DFT results

Q: What does r2SCAN+U give for cubic CsVF3 (Pm-3m, #221)?
A: The D_calc is 5.09 g cm⁻³.

Task: estimate the r2SCAN+U result for monoclinic Cs3Co2Fe2O8 (C2, #5).
Answer: D_calc 4.38 g cm⁻³ and energy relative to competing phases 35 meV atom⁻¹

Task: estimate the r2SCAN result for Rh3P (Pnma).
Answer: D_calc 10.47 g cm⁻³, energy relative to competing phases 142 meV atom⁻¹, E_coh 5.42 eV/atom and Fermi-level density of states 0.91 per eV per atom

Q: What does PBE give for orthorhombic EuMg2Pd (Cmcm, #63)?
A: The D_calc is 5.31 g cm⁻³, the energy relative to competing phases is -17 meV atom⁻¹, the E_coh is 2.66 eV/atom and the Fermi-level density of states is 0.74 per eV per atom.

Task: estimate the r2SCAN result for monoclinic Li2HfO3 (C2/c, #15).
Answer: D_calc 6.70 g cm⁻³, energy relative to competing phases -23 meV atom⁻¹ and E_coh 6.01 eV/atom
In experiments on Li2HfO3 (Cc), the density is 6.54 g/cm³ (directly measured, not X-ray density).

Task: estimate the r2SCAN+rVV10 result for orthorhombic MgGeP2 (Pna2_1, #33).
Answer: D_calc 3.00 g cm⁻³, energy relative to competing phases 14 meV atom⁻¹ and E_coh 3.63 eV/atom
Measurements on MgGeP2 (sphalerite, F-43m) find a density of 2.92 g/cm³ (298 K, X-ray).

Q: What does PBE give for MgCu2Ga (Fm-3m)?
A: The D_calc is 6.41 g cm⁻³, the energy relative to competing phases is 43 meV atom⁻¹, the E_coh is 2.93 eV/atom and the Fermi-level density of states is 0.21 per eV per atom.

Task: estimate the r2SCAN+rVV10 result for orthorhombic Pb2(IO3)F3 (Aem2, #39).
Answer: D_calc 6.95 g cm⁻³, energy relative to competing phases 49 meV atom⁻¹ and E_coh 3.68 eV/atom